Simulation summary

* BCo₂(101) surface (#140), thickness t = 8.1 Å: revPBE work function 4.53 eV
* pyrite-type PdSb₂(001) surface, thickness t = 6.5 Å: DFT (PBE) work function 4.49 eV
* CrHV(010) surface (#8), thickness t = 4.3 Å: DFT-LDA work function 3.46 eV
* NiSi(100) surface (#59), thickness t = 10.4 Å: DFT (PBEsol) work function 4.75 eV; vs expt.: NiSi (Pnma): work function 4.84 eV
* AuInSn₂, (110) slab, approximately 7 Å thick, indexed in the unit cell of the ordered structure: WC work function 4.06 eV
* C₃Ta₂Ti(101̄0) surface (#164), thickness t = 10.8 Å: DFT (PBEsol) work function 4.36 eV
* α-AgF₂ (#61), isolated sheet, 1L: rev-vdW-DF2 work function 7.33 eV
* CsMn₂P₂(101) surface (#139), thickness t = 11.1 Å: DFT-LDA work function 3.98 eV